Computed values

Q: What does r2SCAN give for interstitial H in amorphous InGaZnO4 of low density (4.75 g/cm³) (charge +1, as a hydroxyl whose O is bonded to Ga at 1.97 Å, In at 2.24 Å, Zn at 2.31 Å, with the next O 2.61 Å from H) (remark: a learned potential made the glass; this method's wavenumbers just missed their lab check)?
A: The harmonic O-H stretch wavenumber is 3751 cm-1, the O-H bond length is 0.966 Å and the Bader charge of H is 0.57 e.

Q: What does RPBE at r2SCAN's lattice give for potassium in an interstitial position next to a boron dopant on a silicon site in quartz (silica) (#154) (charge 0, C1 symmetry, local vibrational mode: the 2nd highest of 2, in a phonon gap) (remark: its lab check passed, but had no case like this; the structure may be metastable in r2SCAN; may lie within the host's longitudinal optical band)?
A: The harmonic wavenumber is 876 cm-1.